{"formula": "Sn3Zn2Te5", "sg": "R-3m", "xc": "r2SCAN meta-GGA", "theoretical VBM–CBM gap [eV]": 0.00}
{"formula": "UCoGa5", "sg": "P4/mmm", "xc": "PET-OMat-S (machine-learned potential)", "remark": "without LO-TO splitting", "highest phonon wavenumber at q = 0 (without LO–TO splitting) [cm-1]": 245}